First-principles data

DD-PBE0 on HSE06 geometries predicts that Ba on Hf's site next to a vacancy of O in monoclinic HfO2 (P21/c) (charge -1, spin 1/2, on the O site with 3 Hf at a mean 2.08 Å, about C1 symmetry, nucleus: Hf with 6 O at 2.07 to 2.19 Å, with the most spin) (remark: hardly checked against measurements for such a metal; the orbital term is left out, and may be large; the isotropic part lacks core polarization) has an isotropic ¹⁷⁷Hf hyperfine coupling a of 237 MHz and an axial ¹⁷⁷Hf hyperfine coupling b (A∥ = a + 2b) of 15.5 MHz.
r2SCAN + T-matrix predicts that Te on Ge's site in diamond-cubic Ge (Fd-3m) (charge +2) (remark: not checked against measurements) has a lowest resonant phonon-scattering frequency (sharp or broad, from the scattering phase shifts) of 5.0 THz.
HSE06 on r2SCAN geometries gives an O atom (bonded to 2 In and 1 Ga; 3.51 Å from the defect) at interstitial H (charge -1; as a hydroxyl; nearest metals Ga at 2.4 Å, In at 2.5 Å, In at 2.7 Å, In at 2.7 Å and In at 2.8 Å) in amorphous In-Ga-O with In:Ga = 2:1 (remark: such values missed their lab check; a learned potential made the glass; metals trap two of the electrons, and in HSE06 such forms are almost never as stable as charge +1) a quadrupole coupling C_Q of ¹⁷O of 2.74 MHz.
rev-vdW-DF2 predicts that the reaction Ru(CH3)Cp(CO)2* + O* → Ru(cyclo[CCHCHCHCH])(CH3)(CO)2* + OH* on Ru(0001) precovered with 10.1 O per nm² (periodic surface cell of 1.59 square nanometres) (remark: this method missed its lab check on clean surfaces' barriers; the clean surface's cell may differ in width; it binds differently on the clean surface) has an energy of the transition state less that on the clean surface, both relative to the gas of 2.52 eV.
r2SCAN on r2SCAN+rVV10 geometries predicts that a free-standing (111) film of 6 cation layers cut from polar orthorhombic (Pca21) HfO2 (polar axis c, with 1 × (OH⁻ added on the positive face and H⁺ added on the negative face), doped with 1 Ti for Hf per 45 Å² cell, dopants in the middle layers) (remark: not checked against measurements; sensitive to the arrangement of H; its sign can depend on which middle layer the dopants took) has a change on doping in the vacuum-level step (polarization's positive face minus polarization's negative face) of -0.06 eV.
rev-vdW-DF2 gives the reaction Rh(C2H4)2(acac)* → Rh(CH3C(O)CHC(CH2)O)(C2H4)2* + H* on Rh(111) precovered with 11.4 Al per nm² (1.57 nm² cell, acac: acetylacetonate) (remark: this method missed its lab check on clean surfaces' barriers; the layer has a lower arrangement that the search missed; the barrier may be far too high, as the path may not begin at the reactant's lowest pose; the surface itself rearranges; the search may have missed a lower arrangement of the layer; the clean surface's value is doubtful; it binds differently on the clean surface) an energy of the transition state less that on the clean surface, both relative to the gas of -0.63 eV.
HSE06 predicts that Mg_Si–P_Si in beta-silicon nitride (charge 0, spin 1/2, about C1 symmetry, nucleus: Si with 4 N at 1.73 to 1.74 Å, 3.31 Å from the atom with the most spin) (remark: the isotropic part lacks core polarization) has an isotropic ²⁹Si hyperfine coupling a of 4.40 MHz and an axial ²⁹Si hyperfine coupling b (A∥ = a + 2b) of -0.52 MHz.
HISS predicts that H_i point defect near the interface of a-La2O3 on a-SiO2 (4.2 Å from interface 1 in a-SiO2, bonded to 1 O for q = +1 and to 1 Si for q = -1, EF at the VBM of a-La2O3, relative to H2 molecules) (remark: one site in one model; not converged with the cell's size; its depth differs with its charge; not checked against measurements) has a formation energy (charge +1) of -2.60 eV.
HISS predicts that a Ge dangling bond (back-bonds to two Ge and one Si) near the interface of SiO2 on strain-relaxed Si0.25Ge0.75(001) (0.5 Å into the Si0.25Ge0.75 from interface 2, total charge 0, reaction: Ge• + HCl → Ge-Cl + H) (remark: one path at one site in one model; a route with other bond changes is lower; not checked against measurements) has an energy of the transition state relative to the neutral dangling bond alone and HCl in the gas of 1.39 eV.
PBEsol gives vacancy-assisted diffusion of substitutional Re on Ta sites in θ-tantalum nitride (P-6m2) (path: the lowest for long-range travel within one plane) (remark: not checked against measurements) a migration barrier of 3.71 eV.
optB88-vdW//rev-vdW-DF2 gives the reaction Cu(P(CH3)3)Cp(g) + 1/2 N2H4(g) → Cu(s) + CpH(g) + P(CH3)3(g) + 1/2 NHNH(g) (remark: this method missed its lab check, putting depositions too far uphill) an electronic reaction energy of 0.26 eV, a reaction free energy with each gas at 1 bar (200 °C) of -0.49 eV, a reaction free energy with each gas at 1 bar (300 °C) of -0.62 eV and a reaction free energy with each gas at 1 bar (400 °C) of -0.74 eV.
optB86b-vdW on r2SCAN geometries gives vacancy-mediated migration of Hf in cubic nickel monoaluminide (Pm-3m) (from substitutional Hf on the Ni sublattice plus an Ni vacancy, the most stable pair having Hf on an Al site) (remark: the same calculation in r2SCAN missed its lab check; an upper bound) an activation energy of diffusion at a fixed vacancy concentration of 2.16 eV.
transition-state theory on rev-vdW-DF2//r2SCAN+rVV10 predicts that the reaction NH3(g) → NH2* + H* (dissociative adsorption; NH2 goes to the In rest atom and H to the In adatom) at an adatom and the nearest rest atom (bare In and bare In) on clean InN(0001)-2×2 with In adatoms (1.30 nm² cell) (remark: r2SCAN+rVV10 missed its lab check on barriers; its electronic state is in doubt; the path was followed in a higher electronic state) has a log10 of the rate of crossing the barrier in s⁻¹ (from the gas at 1 Torr, per free site, 400 °C) of 1.2, a log10 of the rate of crossing the barrier in s⁻¹ (from the gas at 1 Torr, per free site, 550 °C) of 1.5 and a log10 of the rate of crossing the barrier in s⁻¹ (from the gas at 1 Torr, per free site, 700 °C) of 1.7.
LAK on r2SCAN geometries gives a Zn atom (neighbours O at 1.93, 1.93, 2.07, 2.09 and 2.26 Å; nearest metal Ga at 2.93 Å; 2.7 Å from the defect) at interstitial H (charge +1; as a hydroxyl; nearest metals In at 2.6 Å, Zn at 2.7 Å, In at 2.8 Å, Zn at 2.9 Å and In at 3.0 Å) in amorphous oxide with a metal composition of In:Ga:Zn = 1:2:1 (remark: such values missed their lab check; a learned potential made the glass) a quadrupole coupling C_Q of ⁶⁷Zn of -23.7 MHz and a field-gradient asymmetry η of 0.82.
r2SCAN gives an In atom (bonded to 6 O; 3.47 Å from the defect) at interstitial H (charge -1; as H on metal; nearest metals In at 1.8 Å, In at 2.2 Å, Zn at 2.8 Å, In at 3.2 Å and Ga at 3.4 Å) in amorphous In-Ga-Zn oxide (In:Ga:Zn = 3:2:1) (remark: such values missed their lab check, which had only other elements; a learned potential made the glass; usually not the lowest form at this charge) a quadrupole coupling C_Q of ¹¹⁵In of 251 MHz and a field-gradient asymmetry η of 0.70.
rev-vdW-DF2 gives the band of the bend of OH bonded to two Ir (the higher in wavenumber of 2 such; one mode per cell) at the reacting site after the step Ru(EtCp)2 → C14H17Ru* + H* (Ru(EtCp)2 dissociates at a C-H bond of an ethyl's CH3) on Ir(111), with a quarter layer of O in fcc hollows (2×2) (1.0 nm² cell) (remark: not checked against measurements; the product may have lower forms) an infrared intensity (per cell, field normal to the surface) of 0.9 km/mol.
LDA predicts that rutile TiO2 with 1 P for Ti and 1 N for O in 16 formula units (lowest arrangement found, stress-free, space group Cm, the ideal rutile cell's axes a ≤ b) (remark: not checked against measurements; the rutile cell is partly reconstructed; the rutile cell can't hold a distortion that may lower it; undoped rutile TiO2 comes out much too soft; includes local shifts around the defects) has a mean polar displacement of Ti along a of 0.010 Å, a mean polar displacement of Ti along b of 0.040 Å and a mean polar displacement of Ti along c of 0.000 Å.
r2SCAN predicts that a H_i center in zinc telluride (μ_tot(q = +1) = 0 μB, μ_tot(q = 0) = 1 μB) (remark: one charge is never the lowest (negative U); this method missed its lab check) has a transition level above valence band (+1/0) of 1.22 eV and a transition level below conduction band (+1/0) of 0.58 eV.
PBE0-D3(BJ)/SMD//B3LYP-D4 predicts that aqueous-phase scission of the zinc–selenium bond in Zn(OH)(H2O)2-SeH (a molecular model for ZnSe) by H3PO4 (explicit solvation by 3 further H2O, 1 mol dm⁻³ etchant, mechanism in which the metal first coordinates the new ligand) (remark: this method missed its lab check; the change with temperature is unreliable; the metal has fewer neighbors than in many solids, so may react far more easily than its film; the metal may hold too few waters; ωB97M-V's barriers on metals are below measured ones) has a log10 of the Eyring rate per bond in s⁻¹ (80 °C, 1 mol/L of etchant) of 4.4 and a log10 of the Eyring rate per bond in s⁻¹ (160 °C, 1 mol/L of etchant) of 6.1.
r2SCAN predicts that the O atom (of those within 4 Å) whose 1s level changes most at interstitial H (charge -1) in amorphous Ga-Zn-O with Ga:Zn = 1:1 (remark: such values missed their lab check; a learned potential made the glass; some sites aren't minima in HSE06; some sites include a lasting rearrangement of the glass; most sites probably have a lower form) has a size of the quadrupole coupling C_Q of ¹⁷O (mean over the 8 sites where it's bonded to 1 Ga and 2 Zn) of 4.27 MHz and a size of the quadrupole coupling C_Q of ¹⁷O (mean over the 6 sites where it's bonded to 1 Ga and 3 Zn) of 3.30 MHz.
r2SCAN on PBEsol geometries gives random substitution of tungsten by tin in cubic tungsten (Im-3m) (defect-to-lattice-site ratio 6.0:100) a rough share of the projected density of states at the Fermi level (on W) of 97 % and a rough share of the projected density of states at the Fermi level (on Sn) of 3 %.
r2SCAN+rVV10 predicts that sphalerite-type AlN with Be and Ti occupying 8.33% and 8.33% of the cation sublattice, respectively (unstressed, disorder represented by a single Al40Be4Ti4N48 quasirandom cell) has an effective coordination number of N of 4.0 and a mean bond length of N of 1.886 Å.
HISS predicts that an O_i center in magnesium oxide (μ_tot(q = -1) = 1 μB, μ_tot(q = -2) = 0 μB) (remark: one charge is never the lowest (negative U); one vibration describes it poorly; from an extrapolated curve; such barriers missed their lab check, and real ones can be far lower) has a classical capture barrier from the configuration-coordinate curves (hole capture at charge -2) of 2.15 eV.
PBE0-D3(BJ)//ωB97X-D3(BJ) gives the gas-phase dissociative ionization e⁻ + MnCp(CO)(N2) → Mn(CO)(N2) + Cp⁺ + 2 e⁻ (remark: not checked against measurements; a ground state's spin is unsure) a thermochemical threshold energy at 0 K of 11.46 eV.
harmonic transition-state theory on optB88-vdW//rev-vdW-DF2 gives the elementary step WOF4* → WOF3* + F* on tetragonal WSi2(112) (Si termination) with N(CH3)2 pre-adsorbed at 3.2 per nm² (periodic surface cell of 1.24 square nanometres) (remark: the same calculation in rev-vdW-DF2 missed its lab check on clean surfaces' barriers; DFT didn't follow the whole path; may be too fast, as any rise to the separated fragments isn't counted) a log10 of the forward rate constant in s⁻¹ (200 °C) of 6.8, a log10 of the forward rate constant in s⁻¹ (300 °C) of 7.7 and a log10 of the forward rate constant in s⁻¹ (400 °C) of 8.3.
DD-PBE0 on HSE06 geometries predicts that In_Si–Pt_Si in silicon (charge 0, spin 1/2, about Cs symmetry, nucleus: Pt with 3 Si at 2.32 to 2.34 Å and 1 In at 2.63 Å, part of the defect, 2.34 Å from the atom with the most spin) (remark: transition-metal guests' couplings missed their lab check; the orbital term is left out, and may be large) has an axial ¹⁹⁵Pt hyperfine coupling b (A∥ = a + 2b) of 231 MHz.
HSE06+D3(BJ)//r2SCAN+rVV10 gives a single Au adatom on single-layer WSe2 with its in-plane lattice constant expanded by 1.5% in both directions (remark: the same calculation in r2SCAN+rVV10 missed its lab check on metal adatoms) an adsorption energy from the free atom (negative if bound) of -0.937 eV.
RPBE//r2SCAN+rVV10 gives silver (111) surface, bare before adsorption, with 27.8 × 10¹⁴ F atoms/cm² adsorbed (in-plane supercell area: 0.86 nm2) (remark: a rebuilt layer, which a real surface needn't reach; r2SCAN+rVV10 missed its lab check on level shifts) a work function of 5.50 eV and a change in work function from the unmodified surface of 1.24 eV.
r2SCAN on HSE06 geometries gives a Ge_Y center in cubic yttrium oxide (charge 0, spin 1/2, on the Y site with 6 O at a mean 2.28 Å, about C3 symmetry, nucleus: Y with 6 O at 2.24 to 2.35 Å, 3.79 Å from the atom with the most spin, mean of 3 alike) (remark: this charge is never the stable one; the isotropic part lacks core polarization) an isotropic ⁸⁹Y hyperfine coupling a of -5.95 MHz and an axial ⁸⁹Y hyperfine coupling b (A∥ = a + 2b) of -0.67 MHz.
r2SCAN+rVV10 with HSE06 band edges gives a Cr_i center in tetragonal MgZnSe2 (P-4m2) (atomically ordered alloy, each species in equilibrium with its pure elemental phase) (remark: a lower state may be missing; not checked against measurements) a formation energy with Fermi level in mid gap of 1.44 eV and a most stable charge with Fermi level in mid gap of 1 e.
r2SCAN+rVV10 gives a freestanding rutile-type GeO2 (P42/mnm) nanosheet with (110) faces and a thickness of 4 cation layers (2×1 surface unit cell, area 36 Å², HF adsorbed on both sides, 4 on each) (remark: not checked against measurements) a spacing between cation layers 1 and 2 (counted from the surface, mean of both faces) of 3.116 Å and a spacing between cation layers 2 and 3 (counted from the surface, mean of both faces) of 3.115 Å.
rev-vdW-DF2 with HSE06 band edges gives Sr on Al's site in Al4Sb3As (P-43m) (an ordered alloy, with the pure elements as reservoirs) (remark: not converged with the cell's size; not checked against measurements) a formation energy with Fermi level in mid gap of 0.65 eV and a most stable charge with Fermi level in mid gap of -1 e.